An interstitial N atom in orthorhombic SiTi in Pnma, No. 62 (most stable site, N next to 4 Ti and 2 Si) was studied in DFT (r2SCAN) (remark: rough, from a coarse k-mesh), where its relaxation volume equals 5.6 Å³.

An interstitial Ru atom in monoclinic HfO2 in P21/c, No. 14 (in its lowest form at each charge) was studied in DD-r²SCAN (remark: the spin is unsure; not checked against measurements), where its V_rel (q = +2, E_F = VBM) equals 9.2 Å³ and its trace of the relaxation volume tensor for q = +2, E_F at the CBM equals 11.7 Å³.

A substitutional N impurity at the O site neighboring a substitutional N impurity at the O site in α-Al2O3 (in its lowest form at each charge) was studied in DFT (r2SCAN) (remark: not checked against measurements), where its V_rel (q = +1, E_F = VBM) equals 5.7 Å³ and its trace of the relaxation volume tensor for q = +1, E_F at the CBM equals 13.6 Å³.

Within r²SCAN (VASP), arsenic replacing aluminum at the intrinsic stacking fault on the (111) plane in cubic Al in Fm-3m, No. 225 is found to have a ΔV_rel at a site remote from the fault plane of 3.1 Å³.

Within hybrid DFT (HSE06), interstitial O neighboring interstitial O in cubic O3Y2 (in its lowest form at each charge) (remark: not checked against measurements) is found to have a relaxation volume of the defect with charge 0 of 14.8 Å³, a (dE_f/dε_∥)_min over orientations, (001) biaxial strain, tension positive, q = 0 of -170 meV/%, a max. slope of formation energy vs. (001) biaxial tensile strain across orientational variants of the defect, charge 0 of -126 meV/%, a minimum ∂E_form/∂ε over orientations, uniaxial tension along [110] with lateral relaxation, charge state 0 of -132 meV/% and a maximum ∂E_form/∂ε over orientations, uniaxial tension along [110] with lateral relaxation, charge state 0 of -1 meV/%.

Within DFT (PBEsol), a substitutional P impurity at the Mo site in alpha-MoSi2 (remark: not checked against measurements) is found to have a relaxation volume of 6.2 Å³, a rate of change of formation energy with (001) in-plane biaxial tensile strain of -132 meV/%, a dE_f/dε for uniaxial stress ∥ [100] (ε > 0 in tension, min. over orientations) of -80 meV/% and a rate of change of the formation energy with uniaxial-stress tensile strain along [100], highest value over orientations of -18 meV/%.

A substitutional Os impurity at the Si site in β-N4Si3 (in its lowest form at each charge) was studied in hybrid DFT (HSE06) (remark: not checked against measurements), where its V_rel (q = +1, E_F = VBM) equals 6.6 Å³ and its trace of the relaxation volume tensor for q = +1, E_F at the CBM equals 8.8 Å³.

A vacancy on the Ti sublattice neighboring a substitutional Pd impurity at the Ti site in rock salt NTi in Fm-3m, No. 225 (in the lowest form on its migration path) was studied in RPBE (remark: a rival form or path lies close; not checked against measurements), where its relaxation volume equals 3.4 Å³.